According to DFT (r2SCAN), a Ga atom (bonded to 4 O; 2.65 Å from the defect) at an O vacancy (charge +2; the missing O was bonded to 2 Ga and 1 Zn; nearest metals Zn at 1.9 Å, Ga at 2.1 Å, Ga at 2.7 Å, In at 3.6 Å and Ga at 3.8 Å) in a-InGaZnO4 (remark: such values missed their lab check; a learned potential made the glass; includes a lasting rearrangement of the glass) has a quadrupole coupling C_Q of ⁷¹Ga of 24.9 MHz and a field-gradient asymmetry η of 0.76.